Computed values

At the r2SCAN level, tetragonal VFe2Rh (space group I4/mmm, tetragonal) (remark: doubtful) shows an elastic modulus C33 of 208.8 GPa, an elastic modulus C44 of 67.28 GPa and a highest spin magnetic moment among all atomic sites of 2.908 μB.